Calculated properties

InAlO₃ (P6₃/mmc), point defect Al_In⁰, 40-site supercell
functional: PBEsol
average nearest-neighbor outward relaxation at the defect site: -0.176 Å
largest host-atom relaxation distance: 0.180 Å

Heusler NbRu₂Al, point defect Nb_Ru⁰, 32-site supercell
functional: r2SCAN
average nearest-neighbor outward relaxation at the defect site: 0.042 Å
largest host-atom relaxation distance: 0.055 Å

NbMoS2Se2 (P-6m2), neutral Mo-on-Nb antisite, 24-atom cell
functional: PBE+D3(BJ)
average nearest-neighbor outward relaxation at the defect site: -0.036 Å
largest host-atom relaxation distance: 0.038 Å

TiMoS₄ (P6̄m2), point defect Mo_Ti⁰, 24-site supercell
functional: rev-vdW-DF2
average nearest-neighbor outward relaxation at the defect site: -0.011 Å
largest host-atom relaxation distance: 0.019 Å

TaWSi₄ (C2/m), point defect Si_W⁰, 36-site supercell
functional: r2SCAN
average nearest-neighbor outward relaxation at the defect site: 0.066 Å
largest host-atom relaxation distance: 0.085 Å

LiMnNbO₄ (P4₃22), point defect V_Li⁰, 28-site supercell
functional: PBE
average nearest-neighbor outward relaxation at the defect site: 0.133 Å
largest host-atom relaxation distance: 0.228 Å

V2CoNiSi2 (P-4m2), neutral Co vacancy, 24-atom cell
functional: PBE
average nearest-neighbor outward relaxation at the defect site: -0.137 Å
largest host-atom relaxation distance: 0.287 Å

ordered AgTa₀.₅Nb₀.₅O₃ (R3̄), point defect Nb_Ta⁰, 40-site supercell
functional: PBEsol
average nearest-neighbor outward relaxation at the defect site: -0.002 Å
largest host-atom relaxation distance: 0.006 Å

W₂MoSi₆ (C2/m), point defect V_Si⁰ (next to 5 Si and 5 W), 27-site supercell
functional: r2SCAN
average nearest-neighbor outward relaxation at the defect site: -0.016 Å
largest host-atom relaxation distance: 0.107 Å

GeSi3O8 (C2), neutral Si vacancy (site 2 of 2), 24-atom cell
functional: r2SCAN
average nearest-neighbor outward relaxation at the defect site: -0.221 Å
largest host-atom relaxation distance: 0.538 Å

Sr2TiRuO6 (I4/m), neutral O vacancy (site 2 of 2), 30-atom cell
functional: PBE
average nearest-neighbor outward relaxation at the defect site: 0.087 Å
largest host-atom relaxation distance: 0.160 Å

ordered Ge₀.₅Si₂.₅N₄ (F4̄3m), point defect V_N⁰ (next to 4 Si), 28-site supercell
functional: PBEsol
average nearest-neighbor outward relaxation at the defect site: 0.010 Å
largest host-atom relaxation distance: 0.059 Å

ordered Hf₀.₅Ti₀.₅SnS₄ (P3m1), point defect V_S⁰ (site 4 of 8), 36-site supercell
functional: PBE+D3(BJ)
average nearest-neighbor outward relaxation at the defect site: 0.003 Å
largest host-atom relaxation distance: 0.700 Å

Mg₃PAs (Pmm2), point defect V_As⁰, 30-site supercell
functional: PBEsol
average nearest-neighbor outward relaxation at the defect site: -0.028 Å
largest host-atom relaxation distance: 0.114 Å

ordered Mg₀.₂Zn₀.₈O (R3m), point defect V_Zn⁰ (site 4 of 4), 30-site supercell
functional: PBEsol
average nearest-neighbor outward relaxation at the defect site: 0.222 Å
largest host-atom relaxation distance: 0.247 Å

ordered Si₀.₅Ge₀.₅ (P1), point defect Ge_Si⁰ (site 1 of 5), 30-site supercell
functional: PBEsol
average nearest-neighbor outward relaxation at the defect site: 0.040 Å
largest host-atom relaxation distance: 0.041 Å

Ge₅Si₂C (P3m1), point defect V_Si⁰ (next to 4 Ge), -0.5% biaxial epitaxial strain on (0001) (ordered-phase indexing), 32-atom simulation cell
functional: LDA
average nearest-neighbor outward relaxation at the defect site: -0.347 Å
largest host-atom relaxation distance: 0.517 Å

Pd₃AuInSn (P3m1), point defect V_Pd⁰ (next to 3 Au, 2 In, 3 Pd and 3 Sn), 36-site supercell
functional: PBE
average nearest-neighbor outward relaxation at the defect site: -0.065 Å
largest host-atom relaxation distance: 0.151 Å

HfTa₂C₃ (P2/m), point defect V_Ta⁰ (site 2 of 3), 24-site supercell
functional: PBEsol
average nearest-neighbor outward relaxation at the defect site: 0.068 Å
largest host-atom relaxation distance: 0.089 Å

NbSiC₂ (P6₃mc), point defect V_Si⁰, 32-site supercell
functional: PBEsol
average nearest-neighbor outward relaxation at the defect site: 0.184 Å
largest host-atom relaxation distance: 0.222 Å

WMoS2Se2 (P3m1), neutral Se vacancy (next to 3 W), 24-atom cell
functional: PBE+D3(BJ)
average nearest-neighbor outward relaxation at the defect site: -0.064 Å
largest host-atom relaxation distance: 0.079 Å

InGaAl₅As₇ (P1), point defect V_As⁰ (site 7 of 7), 28-site supercell
functional: PBE
average nearest-neighbor outward relaxation at the defect site: -0.162 Å
largest host-atom relaxation distance: 0.515 Å

TaNb3C4 (Pm-3m), neutral Nb vacancy, 32-atom cell
functional: PBE
average nearest-neighbor outward relaxation at the defect site: 0.012 Å
largest host-atom relaxation distance: 0.066 Å

ordered Ga₁.₅Al₀.₅O₃ (Cm), point defect V_O⁰ (site 4 of 6), 30-site supercell
functional: PBE
average nearest-neighbor outward relaxation at the defect site: -0.025 Å
largest host-atom relaxation distance: 0.352 Å

TaNbVN₃ (P3m1), point defect v_N⁰ (next to 3 Nb and 3 V), 24-site supercell
functional: PBE
average nearest-neighbor outward relaxation at the defect site: 0.029 Å
largest host-atom relaxation distance: 0.068 Å

Mg2CdZnO4 (P3m1), neutral Zn vacancy, 32-atom cell
functional: PBEsol
average nearest-neighbor outward relaxation at the defect site: 0.184 Å
largest host-atom relaxation distance: 0.223 Å

KInS₂ (R3̄m), point defect V_K⁰, 28-site supercell
functional: PBE
average nearest-neighbor outward relaxation at the defect site: 0.019 Å
largest host-atom relaxation distance: 0.123 Å

ordered ZnS₀.₅Se₀.₅ (Cm), point defect V_S⁰ (site 1 of 3), 36-site supercell
functional: PBEsol
average nearest-neighbor outward relaxation at the defect site: -0.153 Å
largest host-atom relaxation distance: 0.648 Å

BiPd (P63/mmc), neutral Pd vacancy, 32-atom cell
functional: r2SCAN
average nearest-neighbor outward relaxation at the defect site: -0.045 Å
largest host-atom relaxation distance: 0.068 Å

BeZn₂S₃ (P3m1), point defect V_Zn⁰ (site 1 of 2), 24-site supercell
functional: r2SCAN
average nearest-neighbor outward relaxation at the defect site: -0.084 Å
largest host-atom relaxation distance: 0.120 Å

Bi₂TiMoO₈ (C2), point defect Ti_Bi⁰ (site 2 of 2), 24-site supercell
functional: PBE
average nearest-neighbor outward relaxation at the defect site: -0.102 Å
largest host-atom relaxation distance: 0.296 Å

ScInSi₂O₇ (C2), point defect V_O⁰ (site 3 of 4), 33-site supercell
functional: PBEsol
average nearest-neighbor outward relaxation at the defect site: -0.338 Å
largest host-atom relaxation distance: 0.338 Å